Computed values

- LiRh2Bi (space group Fm-3m): r²SCAN energy of formation -0.29 eV per atom
- Rh2Al (space group Pnma): HSE theoretical band gap 0.00 eV